- GaAl₂Sb₂As (space group Cm): PBE+D3(BJ) hole mass (harmonic mean over directions) 0.136 m_e
- FeCo₂Ni (space group Cmmm), ε_biax = -1% in the (001) plane: DFT (LDA) density of states within about 0.2 eV of the Fermi level 0.936 states/eV per atom, mean Fermi velocity 2.946 10⁵ m/s, spin polarisation near the Fermi level -68.95 %, largest spin moment on one atom 2.684 μB
- Cs2IBr (space group Fm-3m): DFT-PBEsol bulk modulus 14 GPa
- BaSrTi₂O₆ (space group P4mm), keeping the SrPbTi₂O₆ lattice: DFT-r2SCAN calculated band gap 2.3 eV; vs observed: Ba0.5Sr0.5TiO3 (alloy, Pm-3m): optical gap 3.2 eV (film, spin-coated at 8000 rpm on Si, annealed at 850 C, Tauc plot from reflectance)
- Sr₂TiSnO₆ (space group Fm3̄m): LAK calculated band gap 3.6 eV
- BaSrHfTiO₆ (space group P4/nmm), ε_biax = -0.75% in the (001) plane: DFT-PBEsol strain normal to the (001) plane 0.404 %
- Pb₄ZnS₄Se (space group Cm): DFT-PBEsol volume 26 Å³/atom
- AlB3N3Sb (space group Pmm2): DFT (LDA) calculated band gap 0.0 eV
- In3Al2PSb4 (space group R3m): DFT-PBE density 4.786 g/cm³, mean distance to the nearest neighbour 2.670 Å, lattice constant a 4.481 Å, lattice constant c 54.85 Å
- W₃MoO₁₂ (space group I4mm): DFT-r2SCAN (remark: doubtful) hole mass (harmonic mean over directions) 1.623 m_e
- Zn4GeSiO8 (space group I-4), +1.5% uniaxial strain along [001]: DFT-PBEsol mean transverse strain -0.597 %
- Li₂SnWO₆ (space group P4/m): LAK (remark: doubtful) hole mass (harmonic mean over directions) 1.671 m_e
- SnPtS₂Te₂, ultrathin sheet: DFT-HSE06 calculated band gap 0.6 eV
- W₃S₅Te, ultrathin sheet: DFT-HSE06 (remark: doubtful) ionization energy 5.5 eV
- Hg₄S₂TeSe (space group P4̄m2): DFT-PBEsol calculated band gap 0.0 eV
- SrPbZrTiO₆ (space group I4̄): DFT (LDA) volume 13 Å³/atom
- CdS (space group F4̄3m), keeping the CdSe lattice: GW (G0W0@PBE) calculated band gap 1.5 eV; vs observed: unstrained CdS (sphalerite, F-43m): band gap 2.42 eV (298 K)
- BiVSe₄ (space group P2₁/m), starting from the P21 structure: PBE+D3(BJ) hole mass (harmonic mean over directions) 0.635 m_e, energy relative to the Cmcm structure -27.15 meV/atom
- Bi₃TeSe₂ (space group P3̄m1): GFN1-xTB (tight binding) volume 28 Å³/atom
- WMoSi2C4 (space group P3m1), +0.5% biaxial strain in the (0001) plane: DFT-PBEsol volume 11 Å³/atom
- Cs₂AuYI₆ (space group P4/mmm): MACE-MPA-0 (machine-learned potential) bulk modulus 12 GPa
- Sr₂TiVTe₆ (space group P3̄m1): MACE-MPA-0 (machine-learned potential) elastic constant C11 45.15 GPa, elastic constant C12 31.50 GPa, elastic constant C13 20.92 GPa, elastic constant C33 33.94 GPa, elastic constant C44 -25.50 GPa
- cubic AlP: GW (G0W0@PBEsol) calculated band gap 2.4 eV; vs observed: band gap 2.5 eV (sphalerite, 298 K)
- Zr₃Nb₂O₁₀ (space group C2/m): DFT-r2SCAN calculated band gap 0.0 eV